Computed values

formula & symmetry & case & functional & remark & result \\
\hline
TiN(111):NH (one NH in each N site of the next layer to grow) & - & reaction N-H* + Ru(EtCp)2 → N-Ru(EtCp)* + EtCpH (Ru(EtCp)2 = bis(ethylcyclopentadienyl)ruthenium), surface cell area 0.93 nm² & RPBE//r²SCAN+rVV10 & not checked against measurements; the gaseous product is hardly bound there & energy of the adsorbed products relative to the separated reactants 2.80 eV \\
an O vacancy with added H near the interface of amorphous HfO2 on monolayer WSe2 & - & 2.0 Å into the amorphous HfO2 from interface 1 & HSE06+D3(BJ) & one site in one model; the defect moves or rebonds away from this site; includes a wider rearrangement of the stack; a lower structure may be missing; the passivant doesn't stay bonded at the defect; a nearby site is lower; a lower state of another sort isn't counted; an unsure charge correction; not checked against measurements & binding energy (positive if bound) relative to a free H atom (Fermi level at the VBM of monolayer WSe2) 3.48 eV; binding energy (positive if bound) relative to a free H atom (Fermi level at mid-gap of monolayer WSe2) 2.60 eV \\
Si substituting for Ti at the coincidence interface of C54 TiSi2(001) with Ru(0001) & - & one antisite atom per 0.79 nm², matched at 1:3 surface cells, rotated by 29.9°, Ru strained by 2% and 1.4%, with a the shortest axis and c the longest & DFT (r2SCAN) & this method missed its lab check; an idealized interface, with no sites tried inside the Ru; the conductor would break within itself first & Rice–Wang ΔW$_{sep}$ per antisite atom, antisite on the TiSi$_2$ fracture surface (negative = embrittling) -0.78 eV; change in the work of separation per unit area, antisite atom on the TiSi$_2$ fracture surface -0.16 J m⁻² \\
single molybdenum adatom on Co(0001) whose surface layer is a quarter Ru & - & - & transition-state theory on r²SCAN+rVV10 with RPBE's prefactor & not checked against measurements; the added element's arrangement is assumed & single-path hopping rate in the most favourable direction at 25 °C 4.3e+07 s⁻¹; single-path hopping rate in the most favourable direction at 100 °C 4e+08 s⁻¹; single-path hopping rate in the most favourable direction at 250 °C 5.1e+09 s⁻¹; single-path hopping rate in the most favourable direction at 400 °C 2.1e+10 s⁻¹ \\
vapor-phase Re(OH)$_2$ splitting into neutral Re(OH) and OH fragments & - & - & ωB97M-V//ωB97X-D3(BJ) & not checked against measurements; a ground state's spin is unsure & bond dissociation energy at 0 K 4.57 eV \\
TaB & Cmcm & - & rev-vdW-DF2 & not checked against measurements & formation energy from the elements -0.82 eV per atom \\
beta-silicon nitride & - & defect pair of C at the N position and C at the N position, charge -1, spin 1/2, on the N site with 3 Si at a mean 1.73 Å and the N site with 3 Si at a mean 1.73 Å, about C3h symmetry, nucleus: N with 3 Si at 1.73 to 1.76 Å, 2.94 Å from the atom with the most spin, mean of 6 alike & r²SCAN on HSE06 geometries & this charge is never the stable one & ¹⁴N nuclear quadrupole coupling constant -2.22 MHz; atomic spin population (Voronoi partitioning) 0.007 electrons \\
substitutional Mn on the Al sublattice at the (211) twin boundary in θ-CuAl$_2$ & - & Γ = 1/0.74 atoms/nm² & RPBE & not checked against measurements & Rice-Wang change in work of separation per solute atom, solute at its most stable site on either fracture surface (negative if embrittling) 0.27 eV \\
atomic Cl adsorbed on fluorinated α-Al2O3(0001), with 5.1 terminal F and 5.1 bridging F per nm² & - & 0.73 adsorbates per nm² & RPBE-D3//r²SCAN+rVV10 & not checked against measurements & ΔE$_{ads}$ (negative means binding) -0.41 eV; adsorption energy relative to ½ Cl$_2$ 0.89 eV \\
bare W(110) & - & reaction HfCl4 → HfCl3* + Cl* at a full inhibitor layer of benzenethiol (bound by PhSH → C6H5* + S* + ½ H2; 2.0 per nm²), 1.48 nm² cell & optB88-vdW//r²SCAN+rVV10 & not checked against measurements & transition-state energy relative to the separated reactants -0.99 eV; transition-state energy relative to the adsorbed state 0.24 eV; transition-state energy difference between the inhibited and uninhibited surfaces (inhibited − uninhibited, each at its best site) 1.45 eV; energy of the adsorbed products relative to the separated reactants -1.02 eV \\
ZrO$_2$ (polar orthorhombic Pca2₁) doped with Gd on 6.25% of the cation sublattice and charge-balanced by vacancies on 1.56% of O sites & - & (001) film, +2% biaxial strain, one Zr$_{30}$Gd$_2$O$_{63}$ SQS & HSE06 on r²SCAN+rVV10 geometries & not checked against measurements; 4f levels left out & theoretical bandgap energy (counting any defect levels) 4.97 eV \\
the reaction Al(N(CH3)2)(Me-amd)* → Al(Me-amd)* + N(CH3)2* on Al/Ni-terminated NiAl(110) & - & Me-amd: N,N'-dimethylacetamidinate & rev-vdW-DF2 & - & aluminum-nitrogen distance in the activated complex (bond being broken) 4.08 Å; transition-state imaginary-mode wavenumber with immobile slab atoms, sign dropped 19 cm-1; q$_{ads}$(TS), net Bader charge 0.28 e; ΔE$_{ZPE}$‡ for the forward reaction -0.06 eV \\